Computed values

## MgAg2GeS4 [P-42m]
PET-OMAD-S (machine-learned potential) results
remark: without LO-TO splitting
highest zone-center phonon frequency: 352 cm⁻¹

## CoS [P63/mmc], on the lattice of TaS
r²SCAN results
density of states within about 0.2 eV of the Fermi level: 0.511 states/eV per atom
mean Fermi velocity: 3.156 10⁵ m/s
spin polarisation near the Fermi level: -26.78 %
largest spin moment on one atom: 2.434 μB

## SrPb3S4 [Cmmm]
PBEsol results
remark: doubtful
hole mass (harmonic mean over directions): 0.123 m_e

## Ta2K3PO9 [P-3m1, no. 164]
MACE-MPA-0 (machine-learned potential) results
formation energy: -2.45 eV per atom

## GaInSb2Se2 [Pm, no. 6]
DSH results
calculated band gap: 1.62 eV

## Zn3Zr2Ge [Pmm2, no. 25]
WC results
formation energy: -0.49 eV per atom

## MgF2 [Pa-3], at 4 GPa
PET-OMat-S (machine-learned potential) results
mean lattice thermal conductivity at 300 K: 10.01 W/(m K)
mean lattice thermal conductivity at 300 K with a single isotope of each element: 10.11 W/(m K)
experimental value: MgF2 (P42/mnm) at ambient pressure: thermal conductivity = 14.6 W/(m K) (Kodak Irtran 1)

## TiBa2LiO6 [Fm-3m, no. 225]
MACE-MPA-0 (machine-learned potential) results
remark: without LO-TO splitting
highest zone-center phonon frequency: 591 cm⁻¹

## HfWZr2C4 [Pmmm]
PBEsol results
density of states within about 0.2 eV of the Fermi level: 0.324 states/eV per atom
shear modulus (Hill average): 200.5 GPa
Young's modulus (Hill average): 484.2 GPa
Poisson's ratio (Hill average): 0.208
longitudinal speed of sound in a polycrystal: 7.224 km/s
transverse speed of sound in a polycrystal: 4.389 km/s

## Au3K3H4F2 [Cm, no. 8]
PBEsol results
density: 4.943 g/cm³
mean distance to the nearest neighbour: 1.906 Å
lattice constant a: 7.578 Å
lattice constant b: 12.38 Å
lattice constant c: 5.958 Å
β of the conventional cell: 115.6 °

## In5RuLu [P4/mmm, no. 123]
HSE06 results
lowest optical phonon at the zone centre (negative if imaginary): 73.62 cm⁻¹

## AgNaBeSiSe4 [I-4, no. 82], uniaxial strain ε = -2.4% along [110]
PBEsol results
energy relative to the unstrained cell: 1.050 meV/atom
uniaxial stress, positive in tension: -0.644 GPa

## Pt2Mo-type Ni2V [Immm, no. 71]
LDA (VWN) results
density of states within about 0.2 eV of the Fermi level: 0.864 states/eV per atom
mean Fermi velocity: 3.486 10⁵ m/s

## AgNi4Sb [C2/m, no. 12]
AM05 results
density of states within about 0.2 eV of the Fermi level: 0.865 states/eV per atom

## Cd6SeS3Te2 [C2, no. 5]
CAM-B3LYP results
calculated band gap: 4.08 eV

## ZnCdMgSe3 [R3m, no. 160]
PBEsol results
volume: 25.5 Å³ per atom